Calculated properties

compound	system	functional	remark	result
amorphous In-Ga-Zn-O (In:Ga:Zn = 4:2:3)	O atom (bonded to 3 In and 1 Zn; 3.27 Å from the defect) at interstitial H (charge +1; as a hydroxyl; nearest metals Zn at 2.4 Å, In at 2.5 Å, Zn at 2.5 Å, In at 2.6 Å and In at 2.6 Å)	r²SCAN	not checked against measurements; a learned potential made the glass; without the cell's charged background, about 0.2 eV higher per unit of positive charge; with the core hole its sign may differ	initial-state O 1s binding-energy shift (relative to its element's mean in the defect-free film) 0.36 eV; initial-state O 1s binding-energy shift (relative to the same atom without the defect) 0.10 eV
amorphous indium-gallium oxide (3:1 In:Ga)	O atom (bonded to 3 In; 1.78 Å from the defect) at interstitial H (charge +1; as a hydroxyl; nearest metals In at 2.5 Å, In at 2.6 Å, In at 2.8 Å, In at 2.9 Å and In at 2.9 Å)	r²SCAN	not checked against measurements; a learned potential made the glass; without the cell's charged background, about 0.2 eV higher per unit of positive charge; with the core hole its sign may differ	initial-state O 1s binding-energy shift (relative to its element's mean in the defect-free film) 0.22 eV; initial-state O 1s binding-energy shift (relative to the same atom without the defect) 0.26 eV
amorphous InGaZnO4 (a-InGaZnO4)	O atom (bonded to 1 In and 2 Ga; 2.45 Å from the defect) at interstitial H (charge -1; as a hydroxyl; nearest metals In at 2.6 Å, Zn at 2.6 Å, Ga at 2.7 Å, Ga at 2.8 Å and In at 3.0 Å)	r²SCAN	not checked against measurements; a learned potential made the glass; metals trap two of the electrons, and in HSE06 such forms are almost never as stable as charge +1; includes a lasting rearrangement of the glass; without the cell's charged background, about 0.2 eV higher per unit of positive charge; with the core hole its sign may differ	initial-state O 1s binding-energy shift (relative to its element's mean in the defect-free film) -0.05 eV; initial-state O 1s binding-energy shift (relative to the same atom without the defect) 0.04 eV
amorphous In-Ga-Zn oxide (In:Ga:Zn = 2:1:1)	O atom (neighbours Zn at 2.04 Å (which has 4 O), In at 2.18 Å (5 O), In at 2.20 Å (5 O), In at 2.25 Å (6 O)), defect-free, quenched sample 3	r²SCAN	not checked against measurements; a learned potential made the glass	initial-state O 1s binding-energy shift (relative to its element's mean in the defect-free film) 0.24 eV
amorphous indium-zinc oxide (2:1 In:Zn)	O atom (bonded to 3 In and 1 Zn; 2.67 Å from the defect) at interstitial H (charge -1; as H on metal; nearest metals In at 1.8 Å, In at 2.1 Å, In at 2.7 Å, Zn at 3.1 Å and Zn at 3.4 Å)	r²SCAN	not checked against measurements; a learned potential made the glass; usually not the lowest form at this charge; without the cell's charged background, about 0.2 eV higher per unit of positive charge; with the core hole its sign may differ	initial-state O 1s binding-energy shift (relative to its element's mean in the defect-free film) 0.51 eV; initial-state O 1s binding-energy shift (relative to the same atom without the defect) -0.28 eV
amorphous In-Ga-Zn-O (In:Ga:Zn = 1:3:6)	O atom (bonded to 2 In and 2 Zn; 3.16 Å from the defect) at an O vacancy (charge 0; the missing O was bonded to 2 In, 1 Ga and 1 Zn; nearest metals Zn at 1.8 Å, In at 1.8 Å, Ga at 2.3 Å, In at 2.6 Å and Zn at 3.3 Å)	r²SCAN	not checked against measurements; a learned potential made the glass; it may ionize in a larger cell; with the core hole its sign may differ	initial-state O 1s binding-energy shift (relative to its element's mean in the defect-free film) 0.33 eV; initial-state O 1s binding-energy shift (relative to the same atom without the defect) 0.03 eV
amorphous In-Ga-Zn oxide (In:Ga:Zn = 3:1:2)	O atom (bonded to 3 In and 1 Zn; 3.45 Å from the defect) at interstitial H (charge +1; as a hydroxyl; nearest metals In at 2.6 Å, In at 2.6 Å, In at 2.7 Å, In at 3.1 Å and In at 3.3 Å)	r²SCAN	not checked against measurements; a learned potential made the glass; without the cell's charged background, about 0.2 eV higher per unit of positive charge; with the core hole its sign may differ	initial-state O 1s binding-energy shift (relative to its element's mean in the defect-free film) 0.57 eV; initial-state O 1s binding-energy shift (relative to the same atom without the defect) 0.07 eV
amorphous In-Ga-Zn oxide (In:Ga:Zn = 5:1:3)	O atom (bonded to 3 In and 1 Zn; to 2 In and 1 Zn without the defect; 3.92 Å from the defect) at interstitial H (charge -1; as a hydroxyl; nearest metals Zn at 2.4 Å, In at 2.6 Å, In at 2.7 Å, In at 2.7 Å and In at 2.8 Å)	r²SCAN	not checked against measurements; a learned potential made the glass; it may ionize in a larger cell; metals trap two of the electrons, and in HSE06 such forms are almost never as stable as charge +1; without the cell's charged background, about 0.2 eV higher per unit of positive charge; with the core hole its sign may differ	initial-state O 1s binding-energy shift (relative to its element's mean in the defect-free film) -0.24 eV; initial-state O 1s binding-energy shift (relative to the same atom without the defect) 0.05 eV